tetragonal Mn$_2$Os$_2$Al (I4/mmm, No. 139) was studied in r²SCAN, where its enthalpy of formation equals -0.23 eV per atom.
rhombohedral V$_4$Al (R-3m, No. 166) was studied in r²SCAN, where its enthalpy of formation equals -0.21 eV per atom.
hexagonal Mn$_2$BiAs (P-6m2, No. 187) was studied in r²SCAN, where its enthalpy of formation equals -0.19 eV per atom.
tetragonal LiBeN (I-4m2, No. 119) was studied in r²SCAN, where its enthalpy of formation equals -0.51 eV per atom.
rhombohedral ZnFe$_3$O$_6$ (R3, No. 146) was studied in r²SCAN, where its enthalpy of formation equals -1.56 eV per atom.
Within HSE, tetragonal SrCrF$_4$ (I4/mcm, No. 140) is found to have an enthalpy of formation of -3.46 eV per atom.
monoclinic Na$_2$Mn$_3$O$_4$ (C2/m, No. 12) was studied in r²SCAN+rVV10, where its enthalpy of formation equals -1.74 eV per atom.
Within GGA-PBE, cubic Ru$_2$MoGa (Fm-3m, No. 225) is found to have an enthalpy of formation of -0.12 eV per atom.
monoclinic HfPdGe (P2$_1$/m, No. 11) was studied in r²SCAN, where its enthalpy of formation equals -0.86 eV per atom.
tetragonal RhCdH (P4/mmm, No. 123) was studied in r²SCAN, where its enthalpy of formation equals -0.10 eV per atom.
Within r²SCAN, orthorhombic Ta$_2$CoB$_2$ (Immm, No. 71) is found to have an enthalpy of formation of -0.69 eV per atom.
Within r²SCAN, trigonal LiC$_6$I (P3, No. 143) is found to have an enthalpy of formation of -0.32 eV per atom.
Within r²SCAN+rVV10, hexagonal RbMnCl3 (P63/mmc) is found to have an enthalpy of formation of -1.98 eV per atom. Experimentally, it has a formation enthalpy of -224.7 kcal/mol (hexagonal, hexagonal BaTiO3 type, 298 K, solution calorimetry).
cubic Rb$_2$PbPdF$_6$ (Fm-3m, No. 225) was studied in r²SCAN, where its enthalpy of formation equals -2.38 eV per atom.
Within r²SCAN, cubic Gd$_3$Ni$_3$Bi$_4$ (I-43d, No. 220) is found to have an enthalpy of formation of -0.60 eV per atom.
Within r²SCAN, cubic Li$_2$MgBi (F-43m, No. 216) is found to have an enthalpy of formation of -0.30 eV per atom.
orthorhombic RbCr$_2$F$_6$ (Pnma, No. 62) was studied in r²SCAN+U, where its enthalpy of formation equals -2.99 eV per atom.
Within GGA-PBE, monoclinic LuBiO$_4$ (P2/c, No. 13) is found to have an enthalpy of formation of -1.95 eV per atom.
monoclinic Sc$_3$ZrP$_4$ (C2/m, No. 12) was studied in r²SCAN, where its enthalpy of formation equals -1.68 eV per atom.
Within r²SCAN, V3O5 (Cmcm) is found to have an enthalpy of formation of -2.67 eV per atom. When V3O5 (P2/c) is measured, the formation enthalpy is -1933 kJ/mol, or -2.5043 eV/atom (298 K).
Ba5PdZn2 (Fmmm) was studied in r²SCAN, where its enthalpy of formation equals -0.23 eV per atom.
orthorhombic BaMnRuP$_2$ (Cmme, No. 67) was studied in r²SCAN, where its enthalpy of formation equals -0.95 eV per atom.
Within r²SCAN+U+rVV10, cubic LiMoO$_2$ (Fd-3m, No. 227) is found to have an enthalpy of formation of -1.99 eV per atom.
Within r²SCAN, Cs2Mo6O19 (Fm-3m) is found to have an enthalpy of formation of -2.13 eV per atom.
Within GGA-PBE, KCuCrSe3 (Cmcm) is found to have an enthalpy of formation of -0.60 eV per atom.
Within r²SCAN+U, monoclinic Cr$_4$O$_5$(OH)$_3$ (Cm, No. 8) is found to have an enthalpy of formation of -1.94 eV per atom.
rhombohedral Dy$_3$Mg$_6$Ge$_5$ (R-3m, No. 166) was studied in r²SCAN, where its enthalpy of formation equals -0.58 eV per atom.
Within r²SCAN, orthorhombic HfPdAl (Pnma, No. 62) is found to have an enthalpy of formation of -0.72 eV per atom.
Within GGA-PBE, Ba2UO2(PO4)2 (C2/m) is found to have an enthalpy of formation of -2.87 eV per atom.
Within r²SCAN, hexagonal KGaF$_4$ (P-6, No. 174) is found to have an enthalpy of formation of -2.99 eV per atom.
Within r²SCAN, monoclinic Cs$_2$BiGaF$_6$ (C2/m, No. 12) is found to have an enthalpy of formation of -2.70 eV per atom.
orthorhombic CuAuF$_7$ (Imma, No. 74) was studied in GGA-PBE, where its enthalpy of formation equals -1.12 eV per atom.